DFT results

Task: estimate the r2SCAN+rVV10 result for initially bare rutile GeO2(110), after adsorbing 1.9 HBr per nm² (1.07 nm² cell) (remark: from a provisional projection; sensitive to the slab's thickness).
Answer: mean H-O ICOHP for added hydrogen bonded to 1 O -8.81 eV and mean hydrogen–oxygen bond order (ICOBI) for added hydrogen bound to 1 O 0.72

Q: What does r2SCAN+rVV10 give for HF-covered hexagonal La₂O₃(0001) (5.8 HF per nm², starting from the bare surface) (1.20 nm² cell) (remark: a rebuilt layer, which a real surface needn't reach; from a provisional projection)?
A: The mean H-O ICOHP for added hydrogen bonded to 1 O is -9.40 eV and the mean hydrogen–oxygen bond order (ICOBI) for added hydrogen bound to 1 O is 0.84.